Formula; Case; Theory; Remark; Result
V_O at the 180° (010) DW in polar o-phase ZrO2 (Pca2_1); with the tetragonal pattern reversed and the polar layers in register, which is locally Pbca, charge 0, defect at (0.25, 0.25, 0.25) of the non-polar parent's cell, 4-fold O site, one defect per 54 Å² of wall, wall moving with oxygen crossing the cation plane; r²SCAN on r²SCAN+rVV10 geometries; not checked against measurements; "barrier for the wall to step through the defect (easier direction) 0.720 eV; barrier for the wall to step through the defect (harder direction) 0.737 eV; highest overall climb for the wall to pass the defect (easier direction) 0.720 eV; highest overall climb for the wall to pass the defect (harder direction) 0.737 eV; barrier for the same area of wall without the defect 0.688 eV"
Li in place of Zn at the 180° domain wall on (11-20) in wurtzite ZnO; the armchair inversion boundary, charge -1, one defect per 116 Å² of wall, wall moving held flat; LDA on r²SCAN+rVV10 geometries; "not checked against measurements; uncorrected for its images' field, which can attract the wall"; "barrier for the wall to step through the defect (easier direction) 1.004 eV; barrier for the wall to step through the defect (harder direction) 1.004 eV; highest overall climb for the wall to pass the defect (easier direction) 1.062 eV; highest overall climb for the wall to pass the defect (harder direction) 1.062 eV"
B_Al substitutional defect at the 180° DW on (10-10) in wz-AlN; the zigzag inversion boundary IDB*, charge 0, one defect per 185 Å² of wall, wall moving held flat; HSE06 on r²SCAN+rVV10 geometries; not checked against measurements; "barrier for the wall to step through the defect (easier direction) 5.593 eV; barrier for the wall to step through the defect (harder direction) 5.667 eV; highest overall climb for the wall to pass the defect (easier direction) 6.116 eV; highest overall climb for the wall to pass the defect (harder direction) 6.116 eV; barrier for the same area of wall without the defect 5.947 eV"
Fe-for-Ti substitution complexed with V_O at a tetragonal PbTiO3 180° DW (wall plane (100)); with a and b clamped to SrTiO3, charge +1, defect at (0.5, 0.5, 0.5) and (0.5, 0.5, 0) of the non-polar parent's cell, one defect per 65 Å² of wall, wall moving held flat; r²SCAN on r²SCAN+rVV10 geometries; "not checked against measurements; the defect partly reverses its neighbours; uncorrected for its images' field, which can attract the wall"; "barrier for the wall to step through the defect (easier direction) 0.199 eV; barrier for the wall to step through the defect (harder direction) 0.200 eV; highest overall climb for the wall to pass the defect (easier direction) 0.514 eV; highest overall climb for the wall to pass the defect (harder direction) 0.624 eV"
O_N substitutional defect at the 180° DW on (21-30) in wz-AlN; an IDB* with a kink every 2½ cells, whose step moves those kinks, charge +1, one defect per 123 Å² of wall; PBEsol on r²SCAN+rVV10 geometries; "not checked against measurements; uncorrected for its images' field, which can attract the wall"; "barrier for the wall to step through the defect (easier direction) 1.004 eV; barrier for the wall to step through the defect (harder direction) 1.007 eV; highest overall climb for the wall to pass the defect (easier direction) 1.535 eV; highest overall climb for the wall to pass the defect (harder direction) 1.547 eV"
Gd_Al substitutional defect at the 180° DW on (10-10) in wz-AlN; the zigzag inversion boundary IDB*, charge 0, one defect per 93 Å² of wall, wall moving held flat; r²SCAN+rVV10; not checked against measurements; "barrier for the wall to step through the defect (easier direction) 3.313 eV; barrier for the wall to step through the defect (harder direction) 3.420 eV; highest overall climb for the wall to pass the defect (easier direction) 3.417 eV; highest overall climb for the wall to pass the defect (harder direction) 3.453 eV; barrier for the same area of wall without the defect 3.109 eV"
Sc_Al substitutional defect at the 180° DW on (21-30) in wz-AlN; an IDB* with a kink every 2½ cells, whose step moves those kinks, at -2% biaxial strain across the polar axis, charge 0, one defect per 81 Å² of wall; PBEsol on r²SCAN+rVV10 geometries; not checked against measurements; "barrier for the wall to step through the defect (easier direction) 0.999 eV; barrier for the wall to step through the defect (harder direction) 1.013 eV; highest overall climb for the wall to pass the defect (easier direction) 1.249 eV; highest overall climb for the wall to pass the defect (harder direction) 1.264 eV; barrier for the same area of wall without the defect 1.161 eV"
V_O at the 180° (010) DW in polar o-phase Hf0.5Zr0.5O2 (Pca2_1); with the tetragonal pattern reversed and the polar layers in register, which is locally Pbca, cations ordered in planes that alternate along c, at +1% biaxial strain across the polar axis, charge 0, defect at (0.25, 0.25, 0.25) of the non-polar parent's cell, 4-fold O site, one defect per 53 Å² of wall, wall moving with oxygen crossing the cation plane; PBEsol on r²SCAN+rVV10 geometries; not checked against measurements; "barrier for the wall to step through the defect (easier direction) 0.789 eV; barrier for the wall to step through the defect (harder direction) 0.799 eV; highest overall climb for the wall to pass the defect (easier direction) 0.799 eV; highest overall climb for the wall to pass the defect (harder direction) 0.801 eV; barrier for the same area of wall without the defect 0.762 eV"
Mg_Ga substitutional defect at the 180° DW on (10-10) in wz-GaN; the zigzag inversion boundary IDB*, charge -1, one defect per 99 Å² of wall, wall moving held flat; LDA on r²SCAN+rVV10 geometries; "not checked against measurements; uncorrected for its images' field, which can attract the wall"; "barrier for the wall to step through the defect (easier direction) 3.374 eV; barrier for the wall to step through the defect (harder direction) 3.576 eV; highest overall climb for the wall to pass the defect (easier direction) 3.576 eV; highest overall climb for the wall to pass the defect (harder direction) 3.577 eV"
Sc in place of Ga paired with O in place of N at the 180° domain wall on (21-30) in wurtzite GaN; an IDB* with a kink every 2½ cells, whose step moves those kinks, charge +1, defect at (0.333, 0.667, 0) and (0.333, 0.667, -0.5) of the non-polar parent's cell, one defect per 87 Å² of wall; r²SCAN on r²SCAN+rVV10 geometries; "not checked against measurements; uncorrected for its images' field, which can attract the wall"; "barrier for the wall to step through the defect (easier direction) 0.708 eV; barrier for the wall to step through the defect (harder direction) 0.878 eV; highest overall climb for the wall to pass the defect (easier direction) 1.277 eV; highest overall climb for the wall to pass the defect (harder direction) 1.525 eV"
As_N substitutional defect at the 180° DW on (10-10) in wz-AlN; the zigzag inversion boundary IDB*, charge 0, one defect per 93 Å² of wall, wall moving held flat; r²SCAN+rVV10; not checked against measurements; "barrier for the wall to step through the defect (easier direction) 3.293 eV; barrier for the wall to step through the defect (harder direction) 3.333 eV; highest overall climb for the wall to pass the defect (easier direction) 3.436 eV; highest overall climb for the wall to pass the defect (harder direction) 3.476 eV; barrier for the same area of wall without the defect 3.109 eV"
N impurity replacing O at the 180° DW on (100) in the polar o-phase (Pca2_1) of HfO2; with the tetragonal pattern kept and the polar layers in register, charge -1, defect at (0.25, 0.25, 0.25) of the non-polar parent's cell, 4-fold O site, one defect per 51 Å² of wall, wall moving with oxygen staying in its cation tetrahedron; PBEsol on r²SCAN+rVV10 geometries; "not checked against measurements; the fixed cell favours places midway through a step; depends on the cell's width; uncorrected for its images' field, which can attract the wall"; "barrier for the wall to step through the defect (easier direction) 0.363 eV; barrier for the wall to step through the defect (harder direction) 0.373 eV; highest overall climb for the wall to pass the defect (easier direction) 0.410 eV; highest overall climb for the wall to pass the defect (harder direction) 0.452 eV"
Al_Hf–V_O pair at the 180° (110) DW in polar o-phase Hf0.5Zr0.5O2 (Pca2_1); with the tetragonal pattern reversed and the polar layers in register, cations ordered in planes that alternate along c, charge +1, defect at (0, 0, 0) and (0.25, -0.25, 0.25) of the non-polar parent's cell, 3-fold O site, one defect per 74 Å² of wall, wall moving with oxygen crossing the cation plane; PBEsol on r²SCAN+rVV10 geometries; "not checked against measurements; depends on the cell's width; an upper bound; uncorrected for its images' field, which can attract the wall"; "barrier for the wall to step through the defect (easier direction) 0.257 eV; barrier for the wall to step through the defect (harder direction) 0.770 eV; highest overall climb for the wall to pass the defect (easier direction) 0.863 eV; highest overall climb for the wall to pass the defect (harder direction) 0.863 eV"
a proton bound to O at the 180° domain wall on (100) in tetragonal BaTiO3; with a and b clamped to SrTiO3, charge +1, defect at (0.5, 0, 0.5) of the non-polar parent's cell, one defect per 65 Å² of wall, wall moving held flat; LDA on r²SCAN+rVV10 geometries; "not checked against measurements; the path didn't fully converge; uncorrected for its images' field, which can attract the wall; may not be converged with the cell's length"; "barrier for the wall to step through the defect (easier direction) 0.409 eV; barrier for the wall to step through the defect (harder direction) 0.410 eV; highest overall climb for the wall to pass the defect (easier direction) 0.409 eV; highest overall climb for the wall to pass the defect (harder direction) 0.410 eV"
Al_Zn substitutional defect at the 180° DW on (11-20) in wz-ZnO; the armchair inversion boundary, charge +1, one defect per 116 Å² of wall, wall moving held flat; PBEsol on r²SCAN+rVV10 geometries; "not checked against measurements; uncorrected for its images' field, which can attract the wall"; "barrier for the wall to step through the defect (easier direction) 1.025 eV; barrier for the wall to step through the defect (harder direction) 1.025 eV; highest overall climb for the wall to pass the defect (easier direction) 1.034 eV; highest overall climb for the wall to pass the defect (harder direction) 1.035 eV"
Sn_Al substitutional defect at the 180° DW on (11-20) in wz-AlN; the armchair inversion boundary, charge +1, one defect per 107 Å² of wall, wall moving held flat; r²SCAN on r²SCAN+rVV10 geometries; "not checked against measurements; uncorrected for its images' field, which can attract the wall"; "barrier for the wall to step through the defect (easier direction) 1.931 eV; barrier for the wall to step through the defect (harder direction) 1.931 eV; highest overall climb for the wall to pass the defect (easier direction) 2.174 eV; highest overall climb for the wall to pass the defect (harder direction) 2.174 eV"
Fe in place of Al at the 180° domain wall on (11-20) in wurtzite AlN; the armchair inversion boundary, charge 0, one defect per 107 Å² of wall, wall moving held flat; LDA on r²SCAN+rVV10 geometries; not checked against measurements; "barrier for the wall to step through the defect (easier direction) 1.854 eV; barrier for the wall to step through the defect (harder direction) 1.854 eV; highest overall climb for the wall to pass the defect (easier direction) 2.018 eV; highest overall climb for the wall to pass the defect (harder direction) 2.027 eV; barrier for the same area of wall without the defect 1.946 eV"
(10-10) 180° domain wall decorated with an aluminum vacancy in wurtzite AlN; the zigzag inversion boundary IDB*, charge -3, one defect per 93 Å² of wall, wall moving held flat; PBEsol on r²SCAN+rVV10 geometries; "not checked against measurements; uncorrected for its images' field, which can attract the wall"; "barrier for the wall to step through the defect (easier direction) 1.452 eV; barrier for the wall to step through the defect (harder direction) 2.407 eV; highest overall climb for the wall to pass the defect (easier direction) 3.552 eV; highest overall climb for the wall to pass the defect (harder direction) 3.697 eV"
Mn in place of Ti at the 180° domain wall on (100) in tetragonal BaTiO3; with a and b clamped to SrTiO3, charge 0, defect at (0.5, 0.5, 0.5) of the non-polar parent's cell, one defect per 65 Å² of wall, wall moving held flat; r²SCAN+rVV10; not checked against measurements; "barrier for the wall to step through the defect (easier direction) 0.314 eV; barrier for the wall to step through the defect (harder direction) 0.314 eV; highest overall climb for the wall to pass the defect (easier direction) 0.314 eV; highest overall climb for the wall to pass the defect (harder direction) 0.314 eV; barrier for the same area of wall without the defect 0.296 eV"
Hf_Al substitutional defect at the 180° DW on (21-30) in wz-AlN; an IDB* with a kink every 2½ cells, whose step moves those kinks, at +2% biaxial strain across the polar axis, charge +1, one defect per 82 Å² of wall; HSE06 on r²SCAN+rVV10 geometries; "not checked against measurements; uncorrected for its images' field, which can attract the wall"; "barrier for the wall to step through the defect (easier direction) 0.569 eV; barrier for the wall to step through the defect (harder direction) 0.576 eV; highest overall climb for the wall to pass the defect (easier direction) 0.944 eV; highest overall climb for the wall to pass the defect (harder direction) 0.953 eV"
a proton bound to N at the 180° domain wall on (21-30) in wurtzite AlN; an IDB* with a kink every 2½ cells, whose step moves those kinks, charge +1, one defect per 82 Å² of wall; HSE06 on r²SCAN+rVV10 geometries; "not checked against measurements; the defect partly reverses its neighbours; uncorrected for its images' field, which can attract the wall"; "barrier for the wall to step through the defect (easier direction) 0.792 eV; barrier for the wall to step through the defect (harder direction) 0.795 eV; highest overall climb for the wall to pass the defect (easier direction) 1.571 eV; highest overall climb for the wall to pass the defect (harder direction) 1.672 eV"
Fe in place of Li at the 180° domain wall on (11-20) in R3c LiNbO3; the Y wall, charge +2, defect at (0.25, 0.25, 0.25) of the non-polar parent's rhombohedral cell, one defect per 82 Å² of wall; LDA on r²SCAN+rVV10 geometries; "not checked against measurements; uncorrected for its images' field, which can attract the wall"; "barrier for the wall to step through the defect (easier direction) 0.631 eV; barrier for the wall to step through the defect (harder direction) 0.678 eV; highest overall climb for the wall to pass the defect (easier direction) 0.680 eV; highest overall climb for the wall to pass the defect (harder direction) 0.711 eV"
Y_Hf–V_O pair at the 180° (010) DW in polar o-phase HfO2 (Pca2_1); with the tetragonal pattern reversed and the polar layers in register, which is locally Pbca, charge +1, defect at (0, 0, 0) and (0.25, -0.25, -0.25) of the non-polar parent's cell, 3-fold O site, one defect per 53 Å² of wall, wall moving with oxygen staying in its cation tetrahedron; r²SCAN+rVV10; "not checked against measurements; uncorrected for its images' field, which can attract the wall"; "barrier for the wall to step through the defect (easier direction) 0.479 eV; barrier for the wall to step through the defect (harder direction) 0.753 eV; highest overall climb for the wall to pass the defect (easier direction) 2.222 eV; highest overall climb for the wall to pass the defect (harder direction) 2.365 eV"
Si_Al substitutional defect at the 180° DW on (21-30) in wz-AlN; an IDB* with a kink every 2½ cells, whose step moves those kinks, at -2% biaxial strain across the polar axis, charge +1, one defect per 81 Å² of wall; LDA on r²SCAN+rVV10 geometries; "not checked against measurements; uncorrected for its images' field, which can attract the wall"; "barrier for the wall to step through the defect (easier direction) 1.749 eV; barrier for the wall to step through the defect (harder direction) 1.750 eV; highest overall climb for the wall to pass the defect (easier direction) 1.750 eV; highest overall climb for the wall to pass the defect (harder direction) 1.792 eV"